DFT results

formula & space group & system & functional & remark & result \\
\hline
monoclinic HfO2 & No. 14 & point defect Mn_Hf, overall spin moment 4 μB when the defect charge is -1, 5 μB when it is -2 & HSE06 hybrid DFT & such barriers missed their lab check, and real ones can be far lower & electron capture barrier E_b (classical, CCD, initial charge state q = -1) 0.26 eV; electron capture barrier from Marcus theory (initial charge state -1) 0.31 eV \\
wurtzite GaN & P63mc & Ge on N's site, net spin 2 μB at charge +1 and 1 μB at charge 0 & DD-r²SCAN & from an extrapolated curve; such barriers missed their lab check, and real ones can be far lower & electron capture barrier E_b (classical, CCD, initial charge state q = +1) 1.09 eV; hole capture barrier E_b (classical, CCD, initial charge state q = 0) 0.53 eV \\